{"compound": "Y3SiC", "space_group": "Pm-3m", "method": "r2SCAN", "DOS near E_F (about ±0.2 eV) [states/eV per atom]": 0.419, "Hill shear modulus [GPa]": 69.23, "isotropic Young's modulus in the Voigt–Reuss–Hill (VRH) scheme [GPa]": 165.2, "second-order elastic constant C11 [GPa]": 206.7, "second-order elastic constant C12 [GPa]": 31.23, "second-order elastic constant C44 [GPa]": 59.04}
{"compound": "Ti3MnFe2", "space_group": "P4/mmm", "system": "at 2 GPa", "method": "LDA", "DOS near E_F (about ±0.2 eV) [states/eV per atom]": 0.756, "largest atomic spin magnetic moment [μB]": 0.001}
{"compound": "hexagonal close-packed nickel", "method": "TPSS", "DOS near E_F (about ±0.2 eV) [states/eV per atom]": 1.958, "electron spin polarization in an energy window around E_F [%]": -83.52, "largest atomic spin magnetic moment [μB]": 0.646, "expt.": "Ni (fcc, Fm-3m): ordered moment 0.6 μB (for Ni, 0 K, neutron diffraction)"}
{"compound": "ZrNb", "space_group": "Fd-3m", "method": "BEEF-vdW", "DOS near E_F (about ±0.2 eV) [states/eV per atom]": 1.771, "mean Fermi velocity ⟨v_F⟩ [10⁵ m/s]": 4.002}
{"compound": "MoPt2-type VPt2", "method": "LDA", "DOS near E_F (about ±0.2 eV) [states/eV per atom]": 0.686, "mean Fermi velocity ⟨v_F⟩ [10⁵ m/s]": 4.659, "Drude ħω_p (rms average over x, y and z) [eV]": 5.735, "bulk resistivity × MFP, directional mean [10⁻¹⁶ Ω m²]": 8.293}
{"compound": "Ti4ZnInC2 (titanium zinc indium carbide)", "space_group": "P-6m2", "method": "LDA", "DOS near E_F (about ±0.2 eV) [states/eV per atom]": 0.651}
{"compound": "intermetallic MoCr7", "space_group": "I4/mmm", "system": "biaxially strained by +1% in the (001) plane", "method": "HSE06", "DOS near E_F (about ±0.2 eV) [states/eV per atom]": 0.347, "E(ε) − E(0) [meV/atom]": 4.734, "avg. in-plane stress (+ = tension) [GPa]": 6.294}
{"compound": "RuAl5", "space_group": "P4/mmm", "method": "rMS-RPBEl", "DOS near E_F (about ±0.2 eV) [states/eV per atom]": 0.302}
{"compound": "Cu3Ni", "space_group": "P63/mmc", "method": "HISS+SOC", "DOS near E_F (about ±0.2 eV) [states/eV per atom]": 0.262}
{"compound": "Zr3BN", "space_group": "R32", "system": "with the lattice vectors of Zr3CN", "method": "HSE12", "DOS near E_F (about ±0.2 eV) [states/eV per atom]": 0.344}
{"compound": "intermetallic VAl", "space_group": "P21/m", "method": "r²SCAN+rVV10+SOC", "DOS near E_F (about ±0.2 eV) [states/eV per atom]": 0.605, "mean Fermi velocity ⟨v_F⟩ [10⁵ m/s]": 2.974}
{"compound": "ZrMo2NbN4", "space_group": "P4/mmm", "method": "HSE06", "DOS near E_F (about ±0.2 eV) [states/eV per atom]": 0.482}
{"compound": "YLuInO2 (yttrium lutetium indium oxide)", "space_group": "I4mm", "method": "rev-vdW-DF2", "DOS near E_F (about ±0.2 eV) [states/eV per atom]": 0.444}
{"compound": "C15 NbCr2", "space_group": "Fd-3m", "system": "+1.2% uniaxial strain along [110]", "method": "SCAN", "DOS near E_F (about ±0.2 eV) [states/eV per atom]": 1.059}
{"compound": "intermetallic MgPd3Ag2", "space_group": "P-3m1", "method": "PBEsol", "DOS near E_F (about ±0.2 eV) [states/eV per atom]": 0.210, "Hill shear modulus [GPa]": 39.78, "isotropic Young's modulus in the Voigt–Reuss–Hill (VRH) scheme [GPa]": 109.0, "second-order elastic constant C11 [GPa]": 231.7, "second-order elastic constant C12 [GPa]": 110.4, "second-order elastic constant C13 [GPa]": 75.25}
{"compound": "intermetallic NbTi4Mo", "space_group": "P3m1", "method": "r²SCAN+rVV10", "DOS near E_F (about ±0.2 eV) [states/eV per atom]": 1.371}
{"compound": "intermetallic Mn2Co3Al", "space_group": "Cmmm", "system": "(100)-plane biaxial strain: +2.25%, cell clamped out of plane", "method": "r²SCAN+rVV10", "DOS near E_F (about ±0.2 eV) [states/eV per atom]": 0.501, "electron spin polarization in an energy window around E_F [%]": 38.82, "largest atomic spin magnetic moment [μB]": 3.088, "E(ε) − E(0) [meV/atom]": 16.96, "avg. in-plane stress (+ = tension) [GPa]": 9.827}
{"compound": "LaNi2P2 (lanthanum nickel phosphide)", "space_group": "I4/mmm", "system": "biaxially strained by +2% in the (001) plane", "method": "AM05", "DOS near E_F (about ±0.2 eV) [states/eV per atom]": 0.385, "E(ε) − E(0) [meV/atom]": 8.960, "avg. in-plane stress (+ = tension) [GPa]": 4.816}
{"compound": "intermetallic Cu2Al7", "space_group": "P-31m", "method": "MS-B86bl", "remark": "doubtful", "DOS near E_F (about ±0.2 eV) [states/eV per atom]": 0.326}
{"compound": "VCo2Zn", "space_group": "P4/mmm", "method": "PBEsol", "DOS near E_F (about ±0.2 eV) [states/eV per atom]": 1.231, "mean Fermi velocity ⟨v_F⟩ [10⁵ m/s]": 1.618}
{"compound": "intermetallic CaOs2Al3", "space_group": "P4/mmm", "method": "TM", "DOS near E_F (about ±0.2 eV) [states/eV per atom]": 0.694}
{"compound": "intermetallic HfZrAg2", "space_group": "P4mm", "method": "r²SCAN+SOC", "DOS near E_F (about ±0.2 eV) [states/eV per atom]": 0.528, "mean Fermi velocity ⟨v_F⟩ [10⁵ m/s]": 4.670}
{"compound": "B11 TiAu", "system": "under uniaxial strain of +0.8% in the [001] direction", "method": "rMS-RPBEl", "DOS near E_F (about ±0.2 eV) [states/eV per atom]": 0.518, "mean Fermi velocity ⟨v_F⟩ [10⁵ m/s]": 4.334, "E(ε) − E(0) [meV/atom]": 0.306, "uniaxial tensile stress (negative in compression) [GPa]": 0.874}
{"compound": "intermetallic CuAg", "space_group": "Pmmn", "method": "PBEsol", "DOS near E_F (about ±0.2 eV) [states/eV per atom]": 0.298, "mean Fermi velocity ⟨v_F⟩ [10⁵ m/s]": 9.675, "Hill shear modulus [GPa]": 34.71, "isotropic Young's modulus in the Voigt–Reuss–Hill (VRH) scheme [GPa]": 95.99, "Drude ħω_p (rms average over x, y and z) [eV]": 8.634, "bulk resistivity × MFP, directional mean [10⁻¹⁶ Ω m²]": 7.780}
{"compound": "intermetallic Ba2Cu3", "space_group": "R-3m", "method": "BEEF-vdW", "DOS near E_F (about ±0.2 eV) [states/eV per atom]": 0.539}
{"compound": "intermetallic AuSn", "space_group": "P-6m2", "method": "HSE06", "DOS near E_F (about ±0.2 eV) [states/eV per atom]": 0.386, "mean Fermi velocity ⟨v_F⟩ [10⁵ m/s]": 12.12}
{"compound": "intermetallic AgCu3Ga2", "space_group": "P3m1", "method": "HSE06", "DOS near E_F (about ±0.2 eV) [states/eV per atom]": 0.235}
{"compound": "Hf2Ir6C (hafnium iridium carbide)", "space_group": "Fm-3m", "method": "r2SCAN", "DOS near E_F (about ±0.2 eV) [states/eV per atom]": 0.403}
{"compound": "BaIrZnIn", "space_group": "R3m", "method": "vdW-DF3-opt2", "DOS near E_F (about ±0.2 eV) [states/eV per atom]": 0.653, "mean Fermi velocity ⟨v_F⟩ [10⁵ m/s]": 3.584}
{"compound": "Cr6PdPtN2", "space_group": "Fm-3m", "system": "+2.25% shear strain between [001] and [110]", "method": "HSE12s", "DOS near E_F (about ±0.2 eV) [states/eV per atom]": 0.345, "electron spin polarization in an energy window around E_F [%]": 17.97, "largest atomic spin magnetic moment [μB]": 2.998}
{"compound": "HfZrRu2Sb2 (hafnium zirconium ruthenium antimonide)", "space_group": "P-4m2", "system": "under uniaxial strain of +2.4% in the [110] direction", "method": "HSE06", "DOS near E_F (about ±0.2 eV) [states/eV per atom]": 1.019, "E(ε) − E(0) [meV/atom]": 5.405, "uniaxial tensile stress (negative in compression) [GPa]": 3.583}
{"compound": "CaLiSb (calcium lithium antimonide)", "space_group": "I4/mmm", "method": "WC", "DOS near E_F (about ±0.2 eV) [states/eV per atom]": 0.256}